Calculated properties

Calculations on Cd2Mn2SeTe3 (space group P3m1) with PET-OMat-S (machine-learned potential) (remark: not the ground state) yield a volume of 32 Å³ per atom.